Calculated properties

compound & symmetry & functional & electron band mass [m_e] \\
\hline
InCs₃Br₆ & No. 84 & r2SCAN+rVV10 & 0.65 \\